{"formula": "AgCdScSe3", "sg": "Cm", "xc": "DFT-PBEsol", "cell volume per atom [Å^3/atom]": 27.1}
{"formula": "ordered ScSe0.75S0.25", "sg": "#221", "xc": "DFT (LDA)", "cell volume per atom [Å^3/atom]": 18.5}